{"formula": "HgMgO2", "sg": "No. 166", "xc": "r2SCAN+rVV10", "mean electron mass [m_e]": 0.46}
{"formula": "Zn2NBr", "sg": "No. 33", "xc": "r2SCAN", "volume [Å³/atom]": 18.0}
{"formula": "Bi3O2S3", "sg": "No. 139", "xc": "r2SCAN+rVV10", "density-of-states mass of the electrons [mₑ]": 1.14, "electron mass in the lightest direction [mₑ]": 0.16, "electrons' distance to the next band at their edge [eV]": 0.14, "density-of-states mass of the holes [mₑ]": 2.19, "hole mass in the lightest direction [mₑ]": 0.72, "holes' distance to the next band at their edge [eV]": 0.21}
{"formula": "LiOH", "sg": "P4/nmm", "xc": "HSE06", "net moment [μB/atom]": 0.00}
{"formula": "In2Te3O9", "sg": "No. 62", "xc": "r2SCAN", "volume [Å³/atom]": 14.6}
{"formula": "KB5C", "sg": "Pnma", "xc": "G0W0 with the Wannier-Mott model (from r2SCAN)", "remark": "with the binding by the Wannier-Mott model", "calculated optical gap by G0W0 and the Bethe-Salpeter equation [eV]": 2.25}
{"formula": "AgLi3S2", "sg": "No. 72", "xc": "HSE06", "energy of formation [eV/atom]": -1.13}
{"formula": "CaB2C6", "sg": "No. 191", "xc": "r2SCAN+rVV10", "net moment [μB/atom]": 0.00}
{"formula": "RbLuO2", "sg": "R-3m", "xc": "HSE06", "calculated least direct gap [eV]": 5.27}
{"formula": "InAuS2", "sg": "No. 166", "xc": "r2SCAN", "density [g/cm³]": 6.53}
{"formula": "LaLu5Ru2Rh2", "sg": "P4mm", "xc": "r2SCAN", "volume [Å³/atom]": 21.9}
{"formula": "Be2CaN2", "sg": "No. 164", "xc": "r2SCAN", "calculated Kane energy of the transition across the least direct gap [eV]": 1.39}